DFT results

With transition-state theory on ωB97M-V//r2SCAN+rVV10, we obtain for the reaction O-H* + HfCl4 → O-HfCl3* + HCl at a full inhibitor layer of bis(dimethylamino)dimethylsilane (bound by SiMe2(NMe2)2 + H* → SiC4H12N* + C2H7N; 2.1 per nm²) on amorphous SiO2 with 4.1×10¹⁴ OH/cm² (1.45 nm² supercell, gas pressure 10 Pa) (remark: not checked against measurements; from a constrained structure, not a true saddle; one patch of a glass that a learned potential made; the slab has a lower form; the top may be a constrained point on the way into the layer; with estimated vibrations) an Arrhenius activation energy at 250 °C, relative to the adsorbed state of 0.63 eV, a log k (base 10, k in s⁻¹) for the surface reaction from the adsorbed state at 250 °C of 7.1, a log10 of the reverse rate constant in s⁻¹ at 250 °C of 9.5 and a base-10 logarithm of the reactive sticking coefficient, 250 °C of 0.0.
Calculations on the reaction N-H* + MoCl5 → N-MoCl4* + HCl at a full inhibitor layer of trichloro(propyl)silane (bound by Si(nPr)Cl3 + H* → SiC3H7Cl2* + HCl; 2.6 per nm²), less one molecule per cell, on a-Si3N4 with 4.3 NH2/nm² and 4.3 NH/nm² (1.16 nm² supercell, gas pressure 10 Pa) with transition-state theory on rev-vdW-DF2//r2SCAN+rVV10 (remark: not checked against measurements; from a constrained structure, not a true saddle; its edge-sharing tetrahedra may be unusually reactive; one patch of a glass that a learned potential made; the slab has a lower form; with estimated vibrations) yield an Arrhenius activation energy at 400 °C, relative to the adsorbed state of 1.18 eV, a log k (base 10, k in s⁻¹) for the surface reaction from the adsorbed state at 400 °C of 4.4 and a base-10 logarithm of the reactive sticking coefficient, 400 °C of -11.0.
Calculations on the reaction Ru(EtCp)2 → C14H17Ru* + H* (by C-H scission; Ru(EtCp)2 = bis(ethylcyclopentadienyl)ruthenium) at a full inhibitor layer of hexanethiol (bound by HexSH → C6H13S* + ½ H2; 5.7 per nm²), less one molecule per cell, on clean Ru(0001) (1.57 nm² supercell, gas pressure 10 Pa) with transition-state theory on r2SCAN+rVV10 (remark: not checked against measurements; with estimated vibrations) yield an Arrhenius activation energy at 250 °C, relative to the adsorbed state of 1.15 eV, a log10 of the frequency factor for reaction of the adsorbed molecule in s⁻¹ at 250 °C of 12.8, a log k (base 10, k in s⁻¹) for the surface reaction from the adsorbed state at 250 °C of 1.8, a log10 of the reverse rate constant in s⁻¹ at 250 °C of 6.5 and a base-10 logarithm of the reactive sticking coefficient, 250 °C of -12.1.
Calculations on the reaction Hf(NMe2)4 → C8H23HfN4* + H* (by C-H scission; Hf(NMe2)4 = tetrakis(dimethylamido)hafnium) at a full inhibitor layer of pyridine (bound by pyridine → C5H4N* + ½ H2; 4.7 per nm²), less one molecule per cell, on bare W(110) (1.48 nm² cell, gas at 10 Pa) with transition-state theory on rev-vdW-DF2//r2SCAN+rVV10 (remark: not checked against measurements; the inhibitors move aside, over an unknown barrier; with estimated vibrations) yield an Arrhenius activation energy at 250 °C, relative to the adsorbed state of 1.29 eV, a log k (base 10, k in s⁻¹) for the surface reaction from the adsorbed state at 250 °C of -3.9, a log10 of the reverse rate constant in s⁻¹ at 250 °C of 10.3 and a base-10 logarithm of the reactive sticking coefficient, 250 °C of -15.3.
Calculations on the reaction O-[C6H15Si]* + HfCp(NMe2)3 → O-Hf(C5H5)(NMe2)2* + [C6H15Si]NMe2 (HfCp(NMe2)3 = (cyclopentadienyl)tris(dimethylamido)hafnium) at a full inhibitor layer of butyl(dimethylamino)dimethylsilane (bound by SiMe2(nBu)(NMe2) + H* → SiC6H15* + C2H7N; 2.5 per nm²) on amorphous HfO2 with 6.7×10¹⁴ OH/cm² (1.19 nm² supercell, gas pressure 10 Pa) with transition-state theory on ωB97M-V//r2SCAN+rVV10 (remark: not checked against measurements; from a constrained structure, not a true saddle; one patch of a glass that a learned potential made; with estimated vibrations) yield an Arrhenius activation energy at 250 °C, relative to the adsorbed state of 4.08 eV, a log k (base 10, k in s⁻¹) for the surface reaction from the adsorbed state at 250 °C of -31.3 and a base-10 logarithm of the reactive sticking coefficient, 250 °C of -43.0.
With transition-state theory on optB88-vdW//r2SCAN+rVV10, we obtain for the reaction Mo(CO)5* + H2 → Mo(CO)5(H2) (which leaves the surface) on TiN(111), with a full layer of O in the places of the next N, and H on one O in three, carrying the product of Mo(CO)6 → Mo(CO)5* + CO (0.93 nm² cell, gas at 10 Pa) (remark: not checked against measurements; the precursor's own reaction is doubtful) an Arrhenius activation energy at 250 °C, relative to the adsorbed state of 0.86 eV, a log k (base 10, k in s⁻¹) for the surface reaction from the adsorbed state at 250 °C of 3.9, a log10 of the reverse rate constant in s⁻¹ at 250 °C of 8.4 and a base-10 logarithm of the reactive sticking coefficient, 250 °C of -8.8.
With transition-state theory on optB88-vdW//r2SCAN+rVV10, we obtain for the reaction O-H* + GeH4 → O-GeH3* + H2 on amorphous Al2O3 with 7.2×10¹⁴ OH/cm² (1.11 nm² supercell, gas pressure 10 Pa) (remark: r2SCAN+rVV10 missed its lab check on sticking probabilities; a higher saddle may lie on the way; a lower path may exist; includes a surface proton's move; one patch of a glass that a learned potential made; other bonds change too; the slab has a lower form) an Arrhenius activation energy at 250 °C, relative to the adsorbed state of 1.58 eV and a log k (base 10, k in s⁻¹) for the surface reaction from the adsorbed state at 250 °C of -4.4.
With transition-state theory on optB88-vdW//r2SCAN+rVV10, we obtain for the reaction PhNMe2 → C8H10N* + H* (by C-H scission; PhNMe2 = N,N-dimethylaniline) on clean Mo(110) (1.12 nm² supercell, gas pressure 10 Pa) (remark: r2SCAN+rVV10 missed its lab check on sticking probabilities) an Arrhenius activation energy at 250 °C, relative to the adsorbed state of 0.84 eV, a log k (base 10, k in s⁻¹) for the surface reaction from the adsorbed state at 250 °C of 5.3, a log10 of the reverse rate constant in s⁻¹ at 250 °C of -0.9 and a base-10 logarithm of the reactive sticking coefficient, 250 °C of 0.0.
Calculations on the reaction HfCp(NMe2)3 → C11H22HfN3* + H* (by C-H scission; HfCp(NMe2)3 = (cyclopentadienyl)tris(dimethylamido)hafnium) at a full inhibitor layer of 2,2,6,6-tetramethyl-3,5-heptanedione (enol) (bound by Hthd → C11H19O2* + ½ H2; 1.3 per nm²) on clean Cu(111) (1.48 nm² supercell, gas pressure 10 Pa) with transition-state theory on r2SCAN+rVV10 (remark: not checked against measurements; the inhibitors move aside, over an unknown barrier; with estimated vibrations) yield an Arrhenius activation energy at 250 °C, relative to the adsorbed state of 0.95 eV, a log10 of the frequency factor for reaction of the adsorbed molecule in s⁻¹ at 250 °C of 12.7, a log k (base 10, k in s⁻¹) for the surface reaction from the adsorbed state at 250 °C of 3.6 and a base-10 logarithm of the reactive sticking coefficient, 250 °C of -7.5.
Calculations on the reaction O-H* + MoO2Cl2 → O-MoO2Cl* + HCl at a full inhibitor layer of butylphosphonic acid (bound by BuPO3H2 + OH* → PC4H10O3* + H2O; 4.7 per nm²), less one molecule per cell, on amorphous Ta2O5 with 4.7×10¹⁴ OH/cm² (1.27 nm² supercell, gas pressure 10 Pa) with transition-state theory on rev-vdW-DF2//r2SCAN+rVV10 (remark: not checked against measurements; one patch of a glass that a learned potential made; the reference layer relaxed to a lower form; the slab has a lower form; with estimated vibrations) yield an Arrhenius activation energy at 400 °C, relative to the adsorbed state of 1.95 eV, a log k (base 10, k in s⁻¹) for the surface reaction from the adsorbed state at 400 °C of -1.4, a log10 of the reverse rate constant in s⁻¹ at 400 °C of 7.6 and a base-10 logarithm of the reactive sticking coefficient, 400 °C of -11.9.
Calculations on the reaction O-H* + Ru(EtCp)2 → O-Ru(EtCp)* + EtCpH (Ru(EtCp)2 = bis(ethylcyclopentadienyl)ruthenium) at a full inhibitor layer of (dimethylamino)trimethylsilane (bound by SiMe3(NMe2) + H* → SiC3H9* + C2H7N; 3.4 per nm²), less one molecule per cell, on amorphous InGaZnO4 with 6.9×10¹⁴ OH/cm² (1.16 nm² supercell, gas pressure 10 Pa) with transition-state theory on r2SCAN+rVV10 (remark: not checked against measurements; one patch of a glass that a learned potential made; the slab has a lower form; with estimated vibrations) yield an Arrhenius activation energy at 250 °C, relative to the adsorbed state of 4.03 eV, a log10 of the frequency factor for reaction of the adsorbed molecule in s⁻¹ at 250 °C of 12.7, a log k (base 10, k in s⁻¹) for the surface reaction from the adsorbed state at 250 °C of -26.1, a log10 of the reverse rate constant in s⁻¹ at 250 °C of 5.1 and a base-10 logarithm of the reactive sticking coefficient, 250 °C of -38.4.